DFT results

* monoclinic Ba3SrAg4Se6 (Cm, #8): DFT-HSE06 computed E_gap 2.0 eV
* hexagonal palladium dioxide (P63mc, #186): rMGGAC computed E_gap 1.5 eV
* orthorhombic bismuth oxide (Fdd2, #43): DFT-r2SCAN computed E_gap 2.0 eV; vs observed: Bi2O3 (α, monoclinic, P21/c): band gap 2.85 eV
* tetragonal LaAuGa3 (I4mm, #107): LAK computed E_gap 0.0 eV
* BaSrZn2SiGa (P3m1), on the lattice of BaSrZn2SiSn: DFT-PBEsol computed E_gap 0.0 eV
* rhombohedral InGa3AlN5 (R3m, #160): DFT-HSE06 computed E_gap 1.9 eV
* tetragonal B7N5P2 (I-4m2, #119): mBJ computed E_gap 1.6 eV
* tetragonal Rb2SeBr4 (I4/mmm, #139), biaxially strained by +2% in the (110) plane: DD-RSH-CAM computed E_gap 4.4 eV
* orthorhombic Mg2Pd2Al (Immm, #71): HSEsol computed E_gap 0.0 eV
* cubic LiRh2Ge (Fm-3m, #225), at the lattice parameters of LiCu2Ge: DFT-HSE06 computed E_gap 0.0 eV
* monoclinic HfZrS2Se2 (Cm, #8), +3% [010] uniaxial strain, lateral dimensions fixed: HSE06+D3 computed E_gap 1.4 eV
* BaCdO2 (R-3m): PBE0 computed E_gap 3.6 eV
* Rh3Pt3Au2Zn4 (I4/mmm), -2.4% uniaxial strain along [001], other dimensions held: DFT-PBEsol computed E_gap 0.0 eV
* trigonal TaTiMoS6 (P3m1, #156): r2SCAN+rVV10 computed E_gap 0.0 eV
* trigonal MgYAlSn2 (P3m1, #156), at the lattice parameters of MgYAlGe2: vdW-DF3-opt1 computed E_gap 0.0 eV
* rhombohedral V2WNb2 (R-3m, #166): vdW-DF-cx computed E_gap 0.0 eV
* monoclinic AgVF6 (C2/m, #12), uniaxial strain ∥ [010]: +1%: DFT-r2SCAN computed E_gap 1.2 eV
* Sn2Si4GeC (Cmm2): DFT-HSE06 computed E_gap 0.0 eV
* trigonal ZrRuCl6 (P31m, #157): PBEsol+DMFT computed E_gap 1.9 eV
* tetragonal Ba2ZrTiN4 (I-4, #82), at the lattice parameters of Ba2HfZrN4: mBJ computed E_gap 2.8 eV
* cubic Mg6PbO8 (Fm-3m, #225): r2SCAN+rVV10 computed E_gap 2.9 eV
* AlNbO4 (I41md), +1.5% shear strain between [001] and [100]: TM computed E_gap 2.2 eV
* ZnInAlTe4 (I-4): DFT-HSE06 computed E_gap 1.9 eV
* tetragonal ScAlN2 (P-4m2, #115), biaxially strained by -1% in the (001) plane: DFT (LDA) computed E_gap 2.0 eV
* rhombohedral LaLiSTe (R-3m, #166), +1.5% equibiaxial strain in (10-10), other strain components zero: HSE12s computed E_gap 2.8 eV
* Ba4PbTeSe4 (I4/m): DFT-HSE06 computed E_gap 2.4 eV
* Mg3BeN2O (P4/mmm): DFT-HSE06 computed E_gap 2.3 eV
* hexagonal La2Se2HF (P-6m2, #187): DFT-HSE06 computed E_gap 2.7 eV
* trigonal LiLuS2 (P-3m1, #164): DFT (LDA) computed E_gap 1.8 eV
* orthorhombic CdSnAsSb (I212121, #24): DFT (LDA) computed E_gap 0.0 eV
* orthorhombic Ca4ZnCd3Si4 (Imm2, #44): vdW-DF-C09 computed E_gap 0.0 eV
* tetragonal MnFeAl4 (P4/mmm, #123): PBEsol+DMFT computed E_gap 0.0 eV